DFT results

formula & symmetry & theory & remark & formation energy from the elements [eV/atom] \\
\hline
cubic boron arsenide & F-43m & PET-OMat-S (machine-learned potential) & - & -0.01 \\
Hf3P4Sc & P3m1 & HSE06 & - & -1.50 \\
Hg4STe3 & P3m1 & r2SCAN+D3(BJ) & - & -0.16 \\
As2TeZn & R3m & SCAN+rVV10 & - & -0.08 \\
Cu4PtTa & F-43m & TM & - & -0.19 \\
Pb3Se4Sn & R-3m & PET-MAD-S 1.6 (machine-learned potential) & - & -0.62 \\
Se4Si3 & Pbam & PET-MAD-S 1.6 (machine-learned potential) & - & -0.08 \\
HfPtS8Sn2 & C2/m & r2SCAN+D3(BJ)-ATM+SOC & doubtful: it includes the strain energy of another functional's geometry & -0.84 \\
BeCd2Mg2Se5 & Imm2 & vdW-DF3-opt2 & - & -0.86 \\
CaSSeY & R3m & r²SCAN & - & -2.26 \\
Mo5Pt & Cmmm & HSE06 & - & 0.07 \\
As2CdO6Pb & R3 & MACE-MPA-0 (machine-learned potential) & - & -1.21 \\
AlNbTi & Imma & HSE06 & doubtful: it includes the strain energy of another functional's geometry & -0.18 \\
BaO2Y2 & I4/mmm & GGA-PBEsol & - & -2.35 \\
CHf2NZr2 & Cmmm & OFR2 & - & -1.08 \\
Ga2Sb & P63/mmc & rev-vdW-DF2 & - & 0.05 \\
Ge3S2Se & P4/mmm & revTPSS & doubtful: it includes the strain energy of another functional's geometry & -0.23 \\
calcium silicon nitride (CaSiN2) & I-42d & PET-MAD-S 1.6 (machine-learned potential) & - & -1.45 \\
Co5NiTi & P4/mmm & AM05 & doubtful: it includes the strain energy of another functional's geometry & 0.21 \\
Ag2AuPd5 & P2/m & PET-OMat-S (machine-learned potential) & - & -0.06 \\
RbLiZnSe2 & I-4m2 & SevenNet-0 (machine-learned potential) & - & -1.08 \\
Ag2Co3Ir & P2/m & GGA-PBEsol & - & 0.38 \\
Zr2ZnGa & P4/mmm & MACE-MPA-0 (machine-learned potential) & - & -0.40 \\
MgPt6Sn & P4/mmm & GGA-PBEsol & - & -0.50 \\